Calculated properties

Q: What does vdW-DF3-opt2 give for Sc<sub>3</sub>Cu<sub>3</sub>SiGe<sub>2</sub>(10-10) surface (P-62m) (film thickness 22.2 Å)?
A: The work function is 3.4 eV.

Q: What does DFT (LDA) give for the (0001) surface of Ni3Ge2 (R-3m) (12.2 Å film)?
A: The work function is 4.8 eV.

Task: estimate the hybrid DFT (HSE06) result for NbMo<sub>2</sub>(001) surface (I4/mmm) (film thickness 14.3 Å).
Answer: work function 3.8 eV

Q: What does r2SCAN+SOC give for the (010) surface of In2Te (Cmcm) (12.9 Å film)?
A: The work function is 4.5 eV.